We ran DD-RSH-CAM on a substitutional Ba impurity at the Al site in ordered AlSb0.5As0.5 (P-4m2) (alloy with ordered site occupancies) (remark: this method missed its lab check on levels) and found that its ZPL of the conduction-band-to-defect transition (initial charge state 0) is 0.80 eV, its E_rel (e⁻ capture at q = 0) is 0.31 eV, its ⟨ħω⟩ (e⁻ capture, initial q = 0) is 21 meV, its classical barrier for electron capture by multiphonon emission at a center of charge 0 is 0.19 eV, its emission peak energy for radiative electron capture in charge state 0 is 0.49 eV and its emission linewidth at 300 K for electron capture by the 0 charge state is 0.31 eV.

When a substitutional Pd impurity at the Hf site in ordered Hf0.5Zr0.5O2 (P-1) (alloy with ordered site occupancies) is calculated with hybrid DFT (HSE06) (remark: a charge may not be stable), the ZPL of the conduction-band-to-defect transition (initial charge state -1) is 3.05 eV, the E_rel (e⁻ capture at q = -1) is 1.91 eV, the ⟨ħω⟩ (e⁻ capture, initial q = -1) is 45 meV, the classical barrier for electron capture by multiphonon emission at a center of charge -1 is 0.17 eV, the emission peak energy for radiative electron capture in charge state -1 is 1.14 eV and the emission linewidth at 300 K for electron capture by the -1 charge state is 0.82 eV.

We ran r2SCAN with HSE06 band edges on Rh on In's site in InAlP2 (P-4m2) and found that its 0–0 transition energy for hole capture starting from charge state -1 is 1.27 eV, its lattice reorganization energy λ (h⁺ capture, initial q = -1) is 0.15 eV, its average phonon energy for hole capture in charge state -1 is 34 meV, its Huang–Rhys factor (lower bound) for hole capture in the -1 charge state is 4.4, its classical barrier for nonradiative hole capture in charge state -1 is 2.08 eV and its emission FWHM at 300 K for hole capture in charge state -1 is 0.22 eV.